First-principles data

LuAlO3 (R-3c) was studied in HSE06, where its theoretical least direct gap equals 7.05 eV.